Simulation summary

With DFT (PBEsol), we obtain for rhombohedral Na2O6SnTe (R-3) a c13 of 81.58 GPa, a c33 of 223.8 GPa, a c44 of 58.70 GPa, a Hill-averaged Poisson ratio of 0.281, a polycrystalline P-wave velocity of 6.507 km/s and an aggregate shear-wave velocity V_S of 3.594 km/s.
With DFT (PBEsol), we obtain for trigonal Al2Ga3InN6 (P3m1) a c13 of 95.73 GPa, a c33 of 364.1 GPa, a c44 of 78.40 GPa, a Hill-averaged Poisson ratio of 0.276, a theoretical Vickers hardness (H_v, empirical model) of 14.35 GPa and a polycrystalline P-wave velocity of 7.496 km/s.
Calculations on tetragonal Al2AsCuS2 (I-4m2) with DFT-LDA yield a c13 of 70.57 GPa, a c33 of 117.1 GPa, a c44 of 46.10 GPa, a Hill-averaged Poisson ratio of 0.317, a polycrystalline P-wave velocity of 6.083 km/s and an aggregate shear-wave velocity V_S of 3.146 km/s.
With DFT (PBEsol), we obtain for Zr2MnFeRu4 (I4/mmm) a c13 of 163.3 GPa, a c33 of 308.6 GPa, a c44 of 110.8 GPa, a largest local magnetic moment (spin contribution) of 3.302 μB, a Hill-averaged Poisson ratio of 0.301 and a polycrystalline P-wave velocity of 5.869 km/s.
Calculations on BaV2PdO8 (P-3) with vdW-DF2 yield a c13 of 31.68 GPa, a c33 of 77.24 GPa, a c44 of 38.84 GPa, a Hill-averaged Poisson ratio of 0.217, a polycrystalline P-wave velocity of 4.306 km/s and an aggregate shear-wave velocity V_S of 2.590 km/s.
Calculations on Ba4MgSe5 (R-3m) with DFT (PBEsol) yield a c13 of 32.99 GPa, a c33 of 66.62 GPa, a c44 of 31.12 GPa, a Hill-averaged Poisson ratio of 0.299, a polycrystalline P-wave velocity of 3.722 km/s and an aggregate shear-wave velocity V_S of 1.993 km/s.
Calculations on hexagonal Cu2Ti (P6/mmm) with DFT (PBEsol) yield a c13 of 82.99 GPa, a c33 of 259.0 GPa, a c44 of 43.51 GPa, a direction-averaged Drude plasma frequency of 5.140 eV, a basal-plane Drude plasma energy ħω_p of 4.556 eV and a c-axis Drude plasma frequency of 6.144 eV.
Calculations on BeCdGe2As4 (I-4) with DFT (PBEsol) yield a c13 of 49.45 GPa, a c33 of 103.7 GPa, a c44 of 49.43 GPa, a Hill-averaged Poisson ratio of 0.260, a polycrystalline P-wave velocity of 4.725 km/s and an aggregate shear-wave velocity V_S of 2.691 km/s.
With DFT (PBEsol), we obtain for tetragonal Pd2Ti3Zn (P4mm) a c13 of 140.1 GPa, a c33 of 163.4 GPa, a c44 of 83.01 GPa, a largest local magnetic moment (spin contribution) of 0.386 μB, a direction-averaged Drude plasma frequency of 2.988 eV and a basal-plane Drude plasma energy ħω_p of 3.196 eV.
With DFT (PBEsol), we obtain for trigonal AgLaMgP2 (P3m1) a c13 of 49.56 GPa, a c33 of 134.2 GPa, a c44 of 42.14 GPa, a Hill-averaged Poisson ratio of 0.260, a polycrystalline P-wave velocity of 5.220 km/s and an aggregate shear-wave velocity V_S of 2.973 km/s.
Calculations on tetragonal AgPtTi (I4mm) with DFT (PBEsol) yield a c13 of 123.8 GPa, a c33 of 239.1 GPa, a c44 of 82.05 GPa and a Hill-averaged Poisson ratio of 0.357.
With DFT (PBEsol), we obtain for tetragonal GaY2Zn (P4/mmm) a c13 of 54.48 GPa, a c33 of 105.9 GPa, a c44 of 57.45 GPa, a direction-averaged Drude plasma frequency of 3.453 eV, a basal-plane Drude plasma energy ħω_p of 3.604 eV and a c-axis Drude plasma frequency of 3.130 eV.
Calculations on tetragonal Pt2RhTa (P4/mmm) with DFT (PBEsol) yield a c13 of 222.1 GPa, a c33 of 436.1 GPa, a c44 of 173.4 GPa, a direction-averaged Drude plasma frequency of 2.805 eV, a basal-plane Drude plasma energy ħω_p of 2.622 eV and a c-axis Drude plasma frequency of 3.139 eV.
With DFT (PBEsol), we obtain for tetragonal AlGaK2Te4 (I-42m) a c13 of 8.91 GPa, a c33 of 61.70 GPa, a c44 of 11.96 GPa, a Hill-averaged Poisson ratio of 0.241, a polycrystalline P-wave velocity of 2.903 km/s and an aggregate shear-wave velocity V_S of 1.695 km/s.
With HSE06 hybrid DFT, we obtain for Ru2GeZn (P4/mmm) a c13 of 138.2 GPa, a c33 of 296.3 GPa, a c44 of 110.1 GPa, a Hill-averaged Poisson ratio of 0.286, a polycrystalline P-wave velocity of 5.754 km/s and an aggregate shear-wave velocity V_S of 3.151 km/s.
With DFT (PBEsol), we obtain for tetragonal Mo2TaW (P4/mmm) a c13 of 172.1 GPa, a c33 of 476.6 GPa, a c44 of 108.8 GPa, a Hill-averaged Poisson ratio of 0.303, a polycrystalline P-wave velocity of 5.514 km/s and an aggregate shear-wave velocity V_S of 2.929 km/s.
Calculations on tetragonal Cu2MoNi (P4mm) with DFT-LDA yield a c13 of 198.6 GPa, a c33 of 300.1 GPa, a c44 of 149.4 GPa, a Hill-averaged Poisson ratio of 0.323, a polycrystalline P-wave velocity of 6.004 km/s and an aggregate shear-wave velocity V_S of 3.068 km/s.
Calculations on trigonal Bi4S7Sn (P-3m1) with DFT-LDA yield a c13 of 31.61 GPa, a c33 of 59.29 GPa, a c44 of 37.22 GPa and a Hill-averaged Poisson ratio of 0.241.
Calculations on Sn2InN (R-3m) with DFT (PBEsol) yield a c13 of 28.38 GPa, a c33 of 92.12 GPa, a c44 of 6.99 GPa and a Hill-averaged Poisson ratio of 0.361.
Calculations on rhombohedral Ba3S4Sb2Te2 (R-3m) with rVV10 yield a c13 of 29.18 GPa, a c33 of 53.26 GPa, a c44 of 27.94 GPa and a Hill-averaged Poisson ratio of 0.276.
With DFT (PBEsol), we obtain for hexagonal AsLi6Sb (P-6m2) a c13 of 2.09 GPa, a c33 of 85.24 GPa, a c44 of 18.46 GPa, a Hill-averaged Poisson ratio of 0.176, a polycrystalline P-wave velocity of 4.919 km/s and an aggregate shear-wave velocity V_S of 3.085 km/s.
Calculations on Ca2BiTaO6 (R-3) with DFT (PBEsol) yield a c13 of 79.88 GPa, a c33 of 181.5 GPa, a c44 of 62.04 GPa, a Hill-averaged Poisson ratio of 0.297, a polycrystalline P-wave velocity of 5.691 km/s and an aggregate shear-wave velocity V_S of 3.061 km/s.
With HSE06 hybrid DFT, we obtain for tetragonal AgPtZr (I4mm) a c13 of 99.22 GPa, a c33 of 235.9 GPa, a c44 of 67.24 GPa and a Hill-averaged Poisson ratio of 0.319.
Calculations on hexagonal AsCsZn (P-6m2) with DFT (PBEsol) yield a c13 of 8.62 GPa, a c33 of 52.04 GPa, a c44 of 13.69 GPa, a Hill-averaged Poisson ratio of 0.233, a polycrystalline P-wave velocity of 3.497 km/s and an aggregate shear-wave velocity V_S of 2.064 km/s.